a regular Al-O bond near the interface of Al2O3 on As-terminated In0.5Ga0.5As(001), 1.0 Å into the amorphous Al2O3 from interface 1, the upper As-terminated (001) face of In0.5Ga0.5As against Al2O3, total charge 0, reaction: Al-O + H2O → Al-OH + H-O by r²SCAN + transition-state theory with a kT/h prefactor (remark: one path at one site in one model; the bonds that change differ from those named; the reactants have a lower arrangement; not checked against measurements) -> log10 of the zero-point-corrected forward rate per second (at 125 °C) 1.8, log10 of the zero-point-corrected forward rate per second (at 400 °C) 6.6
•Si≡N3 defect near the interface of Si3N4 on polar-face Al0.25Ga0.75N, 1.0 Å into the amorphous Si3N4 from interface 2, the N face, (000-1), of Al0.25Ga0.75N against Si3N4, total charge 0, reaction: Si• + H2O → Si-OH + H by HSE06 + transition-state theory with a kT/h prefactor (remark: one path at one site in one model; the released atom ends up bonded, not free; not checked against measurements) -> log10 of the zero-point-corrected forward rate per second (at 125 °C) -0.3, log10 of the zero-point-corrected forward rate per second (at 400 °C) 5.3, log10 of the zero-point-corrected reverse rate per second (at 125 °C) 4.1, log10 of the zero-point-corrected reverse rate per second (at 400 °C) 7.9
regular Si-Si bond near the nitrogen-incorporated SiO2/Si(001) interface, 1.2 Å into the Si from interface 1, total charge 0, reaction: Si-Si + NH3 → Si-NH2 + H-Si by RPBE + transition-state theory with a kT/h prefactor (remark: one path at one site in one model; not checked against measurements) -> log10 of the zero-point-corrected forward rate per second (at 125 °C) -9.8, log10 of the zero-point-corrected forward rate per second (at 400 °C) -0.3, log10 of the zero-point-corrected reverse rate per second (at 125 °C) -2.2, log10 of the zero-point-corrected reverse rate per second (at 400 °C) 4.2
dangling bond of a carbon antisite (top-layer silicon site, bonded to three carbon atoms) near the polar-face 4H-SiC–SiO2 interface of model 4, 0.9 Å into the 4H-SiC from interface 1, the Si face, (0001), of 4H-SiC against SiO2, total charge 0, reaction: C-H → bare C + H in a nearby bond by r²SCAN + transition-state theory with a kT/h prefactor (remark: one path at one site in one model; the same calculation in HSE06 missed its lab check) -> log10 of the zero-point-corrected forward rate per second (at 125 °C) -43.5, log10 of the zero-point-corrected forward rate per second (at 400 °C) -20.2
an O vacancy near the interface of amorphous SiO2 on amorphous InGaZnO4 (model 2), 0.5 Å into the amorphous InGaZnO4 from interface 2, total charge +2, reaction: H in the O vacancy + H on a nearby anion → the vacancy + H2 by HISS + transition-state theory with a kT/h prefactor (remark: one path at one site in one model; an end point may not be fully relaxed; more than one step, with one saddle converged; not checked against measurements) -> log10 of the zero-point-corrected forward rate per second (at 125 °C) -17.3, log10 of the zero-point-corrected forward rate per second (at 400 °C) -4.7
Ge-centred dangling bond with Si₂Ge back-bonds near the SiO2/Si0.5Ge0.5(001) interface with Si0.5Ge0.5 at its own relaxed lattice constant, 1.4 Å into the Si0.5Ge0.5 from interface 1, total charge 0, reaction: Ge-H → bare Ge + H in a nearby bond by r²SCAN + transition-state theory with a kT/h prefactor (remark: one path at one site in one model; the same calculation in HSE06 missed its lab check) -> log10 of the zero-point-corrected forward rate per second (at 125 °C) -13.3, log10 of the zero-point-corrected forward rate per second (at 400 °C) -2.4, log10 of the zero-point-corrected reverse rate per second (at 125 °C) 6.7, log10 of the zero-point-corrected reverse rate per second (at 400 °C) 9.4
a Si dangling bond (backed by two Si and one Ge) near the interface of SiO2 on Si0.75Ge0.25(110) strained to Si, 0.8 Å into the Si0.75Ge0.25 from interface 2, total charge 0, reaction: Si• + H2 → Si-H + H by r²SCAN + transition-state theory with a kT/h prefactor (remark: one path at one site in one model; the released atom ends up bonded, not free; the same calculation in HSE06 missed its lab check) -> log10 of the zero-point-corrected forward rate per second (at 125 °C) 2.0, log10 of the zero-point-corrected forward rate per second (at 400 °C) 6.7, log10 of the zero-point-corrected reverse rate per second (at 125 °C) 10.8, log10 of the zero-point-corrected reverse rate per second (at 400 °C) 11.9
an O vacancy near the interface of monoclinic HfO2(001) on amorphous SiO2, 0.6 Å into the amorphous SiO2 from interface 1, total charge 0, reaction: the O vacancy + H2 → 2 H on its cations by HSE06 + transition-state theory with a kT/h prefactor (remark: one path at one site in one model; a lower spin state wasn't relaxed; not checked against measurements) -> log10 of the zero-point-corrected forward rate per second (at 125 °C) 7.2, log10 of the zero-point-corrected forward rate per second (at 400 °C) 9.8, log10 of the zero-point-corrected reverse rate per second (at 125 °C) -11.1, log10 of the zero-point-corrected reverse rate per second (at 400 °C) -1.1
a Ge dangling bond (backed by two Ge and one Si) near the interface of SiO2 on relaxed Si0.25Ge0.75(001), 0.5 Å into the Si0.25Ge0.75 from interface 2, total charge 0, reaction: Ge• + H2 → Ge-H + H by LC-ωPBE + transition-state theory with a kT/h prefactor (remark: one path at one site in one model; the released atom ends up bonded, not free; the reactants have a lower arrangement; the same calculation in HSE06 missed its lab check) -> log10 of the zero-point-corrected forward rate per second (at 125 °C) 5.9, log10 of the zero-point-corrected forward rate per second (at 400 °C) 9.0
O vacancy near the interface in HfO2/SiO2/Si(001), 1.1 Å into the amorphous HfO2 from interface 2, the first interface of SiO2 with HfO2, total charge +1, reaction: H in the O vacancy → the vacancy + H on a nearby anion by HISS + transition-state theory with a kT/h prefactor (remark: one path at one site in one model; not checked against measurements) -> log10 of the zero-point-corrected forward rate per second (at 125 °C) -29.1, log10 of the zero-point-corrected forward rate per second (at 400 °C) -11.7
Si(001) surface covered with Si4O5N2, Si dangling bond (backed by three Si, a centre of the Pb family) near the interface, 0.9 Å into the Si from interface 1, total charge 0, reaction: Si-H → bare Si + H on a nearby anion by RPBE + transition-state theory with a kT/h prefactor (remark: one path at one site in one model; the same calculation in HSE06 missed its lab check) -> log10 of the zero-point-corrected forward rate per second (at 125 °C) -9.9, log10 of the zero-point-corrected forward rate per second (at 400 °C) -0.4, log10 of the zero-point-corrected reverse rate per second (at 125 °C) 8.7, log10 of the zero-point-corrected reverse rate per second (at 400 °C) 10.6
an O vacancy near the interface of amorphous Al2O3 on amorphous In3GaZn2O8, 1.3 Å into the amorphous Al2O3 from interface 1, total charge +1, reaction: H in the O vacancy → the vacancy + H on a nearby anion by HSE06 + transition-state theory with a kT/h prefactor (remark: one path at one site in one model; an end point may not be fully relaxed; the reactants have a lower arrangement; not checked against measurements) -> log10 of the zero-point-corrected forward rate per second (at 125 °C) -4.5, log10 of the zero-point-corrected forward rate per second (at 400 °C) 2.9
V_O defect in the interface region of a-Al2O3 on a-InGaZn4O7, 2.1 Å into the amorphous Al2O3 from interface 2, total charge +2, reaction: H in the O vacancy + H on a nearby anion → the vacancy + H2 by HSE06 + transition-state theory with a kT/h prefactor (remark: one path at one site in one model; not checked against measurements) -> log10 of the zero-point-corrected forward rate per second (at 125 °C) -3.5, log10 of the zero-point-corrected forward rate per second (at 400 °C) 3.4
V_O defect in the interface region of a-HfO2 on a-In2O3, 5.4 Å into the amorphous HfO2 from interface 1, total charge +1, reaction: H in the O vacancy → the vacancy + H on a nearby anion by HSE06 + transition-state theory with a kT/h prefactor (remark: one path at one site in one model; an end point may not be fully relaxed; not checked against measurements) -> log10 of the zero-point-corrected forward rate per second (at 125 °C) -16.2, log10 of the zero-point-corrected forward rate per second (at 400 °C) -4.1
Si dangling bond back-bonded to two N and one O near the Si2N2O/Si(001) interface, 3.4 Å into the amorphous Si2N2O from interface 2, total charge 0, reaction: Si-H → bare Si + H on a nearby anion by r²SCAN + transition-state theory with a kT/h prefactor (remark: one path at one site in one model; a route with other bond changes is lower; not checked against measurements) -> log10 of the zero-point-corrected forward rate per second (at 125 °C) -24.5, log10 of the zero-point-corrected forward rate per second (at 400 °C) -9.0, log10 of the zero-point-corrected reverse rate per second (at 125 °C) 9.2, log10 of the zero-point-corrected reverse rate per second (at 400 °C) 10.9
near-interface Ge dangling bond (back bonds: 2 Ge, 1 O) in Al2O3 on Ge(001), 0.3 Å into the Ge from interface 2, the lower (001) face of Ge against Al2O3, total charge +1, reaction: Ge-H + H on an anion → bare Ge + H2 by HSE06 + transition-state theory with a kT/h prefactor (remark: one path at one site in one model; not checked against measurements) -> log10 of the zero-point-corrected forward rate per second (at 125 °C) -3.3, log10 of the zero-point-corrected forward rate per second (at 400 °C) 3.6
near-interface regular oxygen atom, a-HfO2 on a-InGaZnO4, 6.5 Å into the amorphous InGaZnO4 from interface 2, total charge +1, reaction: O-H → H on another O, sought towards the channel's middle by r²SCAN + transition-state theory with a kT/h prefactor (remark: one path at one site in one model; not checked against measurements) -> log10 of the zero-point-corrected forward rate per second (at 125 °C) 9.8, log10 of the zero-point-corrected forward rate per second (at 400 °C) 11.3, log10 of the zero-point-corrected reverse rate per second (at 125 °C) 4.9, log10 of the zero-point-corrected reverse rate per second (at 400 °C) 8.4
regular Si-O bond near the interface of HfO2/SiO2 on Si0.75Ge0.25(001) strained to Si, 0.5 Å into the amorphous SiO2 from interface 1, the upper (001) face of Si0.75Ge0.25 against SiO2, total charge 0, reaction: Si-O + HF → Si-F + H-O by HSE06 + transition-state theory with a kT/h prefactor (remark: one path at one site in one model; may include a change elsewhere in the stack; not checked against measurements) -> log10 of the zero-point-corrected forward rate per second (at 125 °C) 1.5, log10 of the zero-point-corrected forward rate per second (at 400 °C) 6.4, log10 of the zero-point-corrected reverse rate per second (at 125 °C) 1.5, log10 of the zero-point-corrected reverse rate per second (at 400 °C) 6.4
near-interface Si dangling bond (back bonds: 2 Si, 1 O) in HfO2 on Si(001), 0.6 Å into the Si from interface 2, the lower (001) face of Si against HfO2, total charge 0, reaction: Si-H → H in one of that atom's back bonds by r²SCAN + transition-state theory with a kT/h prefactor (remark: one path at one site in one model; the same calculation in HSE06 missed its lab check) -> log10 of the zero-point-corrected forward rate per second (at 125 °C) -11.8, log10 of the zero-point-corrected forward rate per second (at 400 °C) -1.4
germanium dangling bond back-bonded to three germanium atoms near the interface of GeO2 with Ge(001), 1.5 Å into the Ge from interface 2, total charge +1, reaction: Ge-H + H in a bond of the channel → bare Ge + H2 by HISS + transition-state theory with a kT/h prefactor (remark: one path at one site in one model; the reactants have a lower arrangement; not checked against measurements) -> log10 of the zero-point-corrected forward rate per second (at 125 °C) 2.2, log10 of the zero-point-corrected forward rate per second (at 400 °C) 6.8
near-interface regular oxygen atom, a-Al2O3 on a-InGaZnO4, 1.4 Å into the amorphous Al2O3 from interface 2, total charge +1, reaction: among the atoms of O-H, a step that breaks In-O, In-O, In-O, Zn-O, O-Al, O-H, Al-O and Al-O and forms In-O, In-O, In-O, O-Al, O-Al and O-H by HISS + transition-state theory with a kT/h prefactor (remark: one path at one site in one model; a more direct path may be much lower; may include a change elsewhere in the stack; not checked against measurements) -> log10 of the zero-point-corrected forward rate per second (at 125 °C) -12.2, log10 of the zero-point-corrected forward rate per second (at 400 °C) -1.7
near-interface regular oxygen atom, a-HfO2 on a-In3GaZn2O8, 6.6 Å into the amorphous In3GaZn2O8 from interface 2, total charge +1, reaction: O-H → H on another O, sought towards the channel's middle by r²SCAN + transition-state theory with a kT/h prefactor (remark: one path at one site in one model; may include a change elsewhere in the stack; not checked against measurements) -> log10 of the zero-point-corrected forward rate per second (at 125 °C) -4.2, log10 of the zero-point-corrected forward rate per second (at 400 °C) 3.0, log10 of the zero-point-corrected reverse rate per second (at 125 °C) -4.1, log10 of the zero-point-corrected reverse rate per second (at 400 °C) 3.1
regular network Hf-O bond near the interface of a-InGa3Zn2O8 with an a-HfO2 overlayer, 1.6 Å into the amorphous HfO2 from interface 2, total charge 0, reaction: Hf-O + H2 → Hf-H + H-O by HISS + transition-state theory with a kT/h prefactor (remark: one path at one site in one model; not checked against measurements) -> log10 of the zero-point-corrected forward rate per second (at 125 °C) 1.6, log10 of the zero-point-corrected forward rate per second (at 400 °C) 6.4, log10 of the zero-point-corrected reverse rate per second (at 125 °C) 9.2, log10 of the zero-point-corrected reverse rate per second (at 400 °C) 11.0
S vacancy in the near-interface region of amorphous SiO2 on a single MoS2 layer, 1.5 Å into the monolayer MoS2 from interface 1, total charge +2, reaction: H in the S vacancy + H on a nearby anion → the vacancy + H2 by HSE06+D3(BJ) + transition-state theory with a kT/h prefactor (remark: one path at one site in one model; the H2 is bound to the site; not checked against measurements) -> log10 of the zero-point-corrected forward rate per second (at 125 °C) 10.5, log10 of the zero-point-corrected forward rate per second (at 400 °C) 11.7